Simulation summary

[optB86b-vdW] Pd2In3 [P-3m1, #164]: density of states within about 0.2 eV of the Fermi level = 0.326 states/eV per atom
[PBE] MgAl, (11-20) film, about 9 Å thick ({110} on the underlying cubic axes), with Zn for the outermost Mg (remark: doubtful): density of states within about 0.2 eV of the Fermi level = 0.399 states/eV per atom
[PBEsol] (100) Si3C2Ge surface [Imm2, #44], thickness t = 4.8 Å: density of states within about 0.2 eV of the Fermi level = 0.500 states/eV per atom
[RPBE] (001) B20 AuBe surface, thickness t = 7.0 Å: density of states within about 0.2 eV of the Fermi level = 0.249 states/eV per atom